We ran HSE06 hybrid DFT on a (010) film of VRh5 (about 11 Å thick, with Pd for the outermost Rh) and found that its WF is 4.55 eV.